First-principles data

Formula, Symmetry, Theory, Formation energy per atom [eV/atom]
MgN4Nb2Sc, P2/m, r2SCAN meta-GGA, -1.48
Li2Fe2Mo3O12, Pbcn, r2SCAN+U, -1.98
RbLaGeSe4, P21, r2SCAN+rVV10, -1.40
Cu2GaY3, P-3m1, r2SCAN meta-GGA, -0.37